First-principles data

Sc3NiGa3Ge2 (space group P-62m)
functional: r²SCAN+rVV10
mean atomic volume: 16.6 Å^3/atom

C4H12I6O4Ta2 (space group P-1)
functional: r²SCAN+D3(BJ)-ATM
remark: doubtful
m_e*: 6.21 m_e

HfSn3S8 (space group P3m1), on the lattice of TiSn3S8
functional: rev-vdW-DF2
calculated E_g (direct): 1.427 eV

CClN (space group Pmmn), at 1.5 GPa
functional: mBEEF
m_e*: 0.92 m_e

POCl3 (space group Pmn21)
functional: PBEsol+D3(BJ)
remark: doubtful
direction-averaged hole mass m_h (harmonic mean): 2.774 m_e

YZr4Mn5 (space group P4/mmm)
functional: r²SCAN
remark: doubtful: it includes the strain energy of another functional's geometry
formation energy from the elements: 0.13 eV/atom

CuGa2S4 (space group P-3m1)
functional: r²SCAN+rVV10
D(E) averaged from about 0.2 eV below to about 0.2 eV above E_F: 0.371 states/eV per atom

V5MnSi2 (space group P-4m2), -0.75% uniaxial strain parallel to [001]
functional: PBEsol
D(E) averaged from about 0.2 eV below to about 0.2 eV above E_F: 0.702 states/eV per atom
strain energy per atom: 0.923 meV atom⁻¹
σ (uniaxial, tension positive): -3.152 GPa

Cu7Cd (space group Fm-3m), at 5 GPa
functional: LDA
D(E) averaged from about 0.2 eV below to about 0.2 eV above E_F: 0.300 states/eV per atom

ordered CdMnS0.5Se1.5 (space group P1), uniaxially strained by +2.4% along [001], zero transverse strain
functional: PBEsol
calculated E_g: 1.03 eV

SiGe5O12 (space group Cm), at 4.5 GPa
functional: r²SCAN
lattice parameter along the a axis: 11.75 angstrom
lattice parameter b: 9.255 angstrom
lattice constant c: 4.644 angstrom
mass per unit volume: 4.169 g cm⁻³
average distance from each atom to its closest neighbor: 1.689 angstrom
minimum first-shell distance around O: 1.595 angstrom

W2CoPt9 (space group P4/mmm)
functional: EAM (force field)
single-crystal elastic constant C44: 60.89 GPa
Hill-averaged Poisson ratio: 0.403
longitudinal sound speed in the polycrystalline material: 3.861 km s⁻¹
transverse elastic wave velocity in the polycrystal: 1.556 km s⁻¹
Θ_D (elastic): 211.7 K